## trigonal SrRu₂O₆ (101̄0) (#162), top layer 2 O, then Ru, from the bulk band edges
r²SCAN results
electron affinity: 5.70 eV

## MgGa2V3O8 (C2/m), (100) surface, ending in MgVO4 over Ga, from the bulk band edges
r²SCAN results
electron affinity: 3.78 eV

## tetragonal Ag₂MgGeTe₄ (110) (#121), top layer Te, then 2 Ag, from the bulk band edges
r2SCAN+rVV10 results
electron affinity: 5.24 eV

## cupric molybdate-III (001), top layer O, then O and Mo, from the bulk band edges
r²SCAN results
electron affinity: 7.12 eV